Calculated properties

When BaIrOsO6 (Imma) is calculated with r2SCAN meta-GGA, the ΔE_f is -1.52 eV atom⁻¹. When Fr2TlGdF6 (Fm-3m) is calculated with r2SCAN meta-GGA, the ΔE_f is -3.27 eV atom⁻¹. When TiVW2 (Immm) is calculated with r2SCAN meta-GGA, the ΔE_f is -0.03 eV atom⁻¹. When Co1 Fr1 O8 S2 (P-1, #2) is calculated with r2SCAN+U, the ΔE_f is -1.63 eV atom⁻¹. When C14H12Br2CoO6 (C2/c, #15) is calculated with r2SCAN+rVV10, the ΔE_f is -0.36 eV atom⁻¹. We ran r2SCAN meta-GGA on Au1 Pd14 Y1 (P4/mmm, #123) and found that its ΔE_f is -0.23 eV atom⁻¹. We ran r2SCAN+rVV10 on Ag1 As1 Se4 Tl2 (P1, #1) and found that its ΔE_f is -0.25 eV atom⁻¹. When Cr1 O8 S2 Tl1 (P-3, #147) is calculated with r2SCAN+U, the ΔE_f is -1.73 eV atom⁻¹. We ran r2SCAN meta-GGA on As3 Ge3 Y10 (P-62m, #189) and found that its ΔE_f is -1.09 eV atom⁻¹. When As3 W2 (P21/m, #11) is calculated with r2SCAN meta-GGA, the ΔE_f is -0.04 eV atom⁻¹. We ran r2SCAN meta-GGA on ordered Ge0.5Si0.5 (P-3m1, #164) and found that its ΔE_f is 0.03 eV atom⁻¹. When Ca2 Ga4 Pt3 Sn1 (P-4m2, #115) is calculated with r2SCAN meta-GGA, the ΔE_f is -0.80 eV atom⁻¹. When Ca2 Lu1 O6 Ru1 (C2/m, #12) is calculated with r2SCAN meta-GGA, the ΔE_f is -2.72 eV atom⁻¹. When La2 Li3 Pa1 Se6 (C2/m, #12) is calculated with r2SCAN+rVV10, the ΔE_f is -1.78 eV atom⁻¹. When Cl2 Nd1 O2 Pr1 (P4mm, #99) is calculated with r2SCAN meta-GGA, the ΔE_f is -3.38 eV atom⁻¹. We ran r2SCAN+rVV10 on NaIBr4 (C2/c) and found that its ΔE_f is -0.61 eV atom⁻¹. When RbAg(HF2)2 (I222) is calculated with r2SCAN meta-GGA, the ΔE_f is -1.90 eV atom⁻¹. When F6 Fe1 Rh1 (R-3, #148) is calculated with r2SCAN+U, the ΔE_f is -2.21 eV atom⁻¹. We ran r2SCAN meta-GGA on Y4Ru7Ge6 (Im-3m) and found that its ΔE_f is -0.65 eV atom⁻¹. When UMoC2 (Pnma) is calculated with r2SCAN meta-GGA, the ΔE_f is -0.38 eV atom⁻¹. When Ba1 Ga2 Pt2 (P4/nmm, #129) is calculated with r2SCAN meta-GGA, the ΔE_f is -0.87 eV atom⁻¹. We ran r2SCAN+U on Fr1 O8 S2 V1 (P-3, #147) and found that its ΔE_f is -1.97 eV atom⁻¹. When As2 Ni2 Y1 (P4/nmm, #129) is calculated with r2SCAN meta-GGA, the ΔE_f is -0.85 eV atom⁻¹. When La6Mg2CO (Fm-3m) is calculated with r2SCAN meta-GGA, the ΔE_f is -0.75 eV atom⁻¹.